Computed values

| crystal | case | theory | remark | Bader charge of Ti (ground state) [e] |
|---|---|---|---|---|
| bare anatase-phase TiO₂ (101) substrate | surface Ti atom (bonded to 5 O, and to N of the adsorbate; 0.3 Å below the adsorbate-free surface's top heavy atom) beside the adsorbed product of the step Ta(NMe2)5 → Ta(NMe2)4* + NMe2*, coverage 0.86 per nm² | r2SCAN on r2SCAN+rVV10 geometries | the product may have lower forms | 2.25 |